silicon (100) surface, 2×1 dimer reconstruction, with one hydrogen atom on each dimer atom, reaction Si-H* + HfCp(NMe2)3 → Si-NMe2* + HfH(C5H5)(NMe2)2 (HfCp(NMe2)3 = (cyclopentadienyl)tris(dimethylamido)hafnium), 1.18 nm² of surface per supercell by rev-vdW-DF2//r2SCAN+rVV10 (remark: r2SCAN+rVV10 missed its lab check on barriers; a lower path may exist) → activation barrier (from the adsorbed state) 1.08 eV, transition-state energy (relative to the separated reactants) 0.44 eV
non-crystalline In-Zn oxide of metal composition In:Zn = 1:3, In atom (neighbours O at 2.09, 2.13, 2.14, 2.16 and 2.17 Å; nearest metal Zn at 3.05 Å; 5.27 Å from the defect) at an O vacancy (charge +1; the missing O was bonded to 2 In and 2 Zn; nearest metals In at 1.8 Å, Zn at 2.3 Å, In at 2.6 Å, Zn at 3.2 Å and Zn at 3.3 Å) by HSE06 on r2SCAN geometries (remark: not checked against measurements; a learned potential made the glass; it may ionize in a larger cell; this method's Ga and In couplings were 30 to 70% too small in two measured radicals; the isotropic part lacks core polarization; this form is never the stable one in HSE06) → isotropic ¹¹⁵In hyperfine coupling 72.7 MHz, principal ¹¹⁵In hyperfine value (smallest in size) 70.6 MHz, principal ¹¹⁵In hyperfine value (middle in size) 70.8 MHz, principal ¹¹⁵In hyperfine value (largest in size) 76.8 MHz
bare W(110) surface, (cyclopentadienyl)tris(dimethylamido)hafnium adsorbed on a full inhibitor layer of benzaldehyde (bound by benzaldehyde → C7H5O* + ½ H2; 2.0 per nm²), less one molecule per cell,, 1.48 nm² of surface per supercell by optB88-vdW//r2SCAN+rVV10 (remark: not checked against measurements) → molecular adsorption energy (negative if bound) -1.97 eV
freestanding (001)-oriented tetragonal ZrO2 (P42/nmc) thin film with a thickness of 4 cation layers, reference cell for hkl: 3.6 × 3.6 × 5.2 Å, adsorbate loading per face: 2 H2O per 26 Å² by PBEsol on r2SCAN+rVV10 geometries (remark: the same calculation in r2SCAN+rVV10 missed its lab check; the film left that phase as it relaxed, and what it became depends on the search) → energy change from the bare film (per H2O taken up, negative if favorable) -1.304 eV
zirconium(III) nitride (Fm-3m, cubic), Si_{i} migration by HSE06 on r2SCAN geometries (remark: not checked against measurements; a lower path may be missing; a hybrid on so coarse a k-mesh is unreliable in a metal) → migration barrier (in all three dimensions) 3.15 eV
monoclinic (P21/c) ZrO2 with C on 6.25% of the cation sites, stress-free, one quasi-random Zr30C2O64 cell by r2SCAN+rVV10 (remark: not checked against measurements) → mean optical permittivity 4.70
gaseous (tert-butylimido)tris(diethylamido)tantalum (Ta(NtBu)(NEt2)3), Ta atom (bonded to 4 N), molecule in vacuo by HSE06 ΔSCF on r2SCAN+rVV10 geometries (remark: its lab check passed, but lacked some of these elements; less sure for a transition metal in a compound) → core-level Ta 4f7/2 binding-energy shift (relative to Ta bonded to 5 Cl in gaseous TaCl5) -5.12 eV
atomic F adsorbed on hydroxylated tetragonal SrTiO3(001), SrO-ended, with 3.3 OH that bridge two Sr and 3.3 lattice OH per nm², coverage of 0.83 × 10¹⁴ cm⁻² by ωB97M-V//r2SCAN+rVV10 (remark: not checked against measurements; the real surface's reconstruction is left out; the surface is metastable, as it has a lower form; a bond of the surface opens) → adsorption energy (negative if bound) -2.58 eV, adsorption energy (against half a free F2 molecule) -1.76 eV